Formula; Space group; Method; Result
LaPt₃Sn; I4mm, no. 107; r²SCAN; "lanthanum 5d density of states at the Fermi energy per eV per lanthanum atom 0.51; lanthanum 4f density of states at the Fermi energy per eV per lanthanum atom 0.096; platinum 5d density of states at the Fermi energy per eV per platinum atom 0.26; tin 5s density of states at the Fermi energy per eV per tin atom 0.065; tin 5p density of states at the Fermi energy per eV per tin atom 0.44"
Ge3Si2O(PO4)6; P-31c; r²SCAN; formation enthalpy -2.33 eV/atom